Calculated properties

Crystal; Space group; System; Theory; Remark; Result
(11-20) MoScO2 surface; R-3m; 4.5 Å film; r2SCAN; doubtful: a missing or small moment may come from starting with too little spin, or none; calculated band gap 0.00 eV
alpha-Nb2C; Pnma; -; SCAN+rVV10; -; density of states N(E) averaged over approximately E_F ± 0.4 eV 0.374 states/eV per atom